Simulation summary

When Al3NiCo2 in P4/mmm is calculated with DFT-PBEsol, the average DOS within approximately ±0.2 eV of the Fermi level is 0.581 states/eV per atom.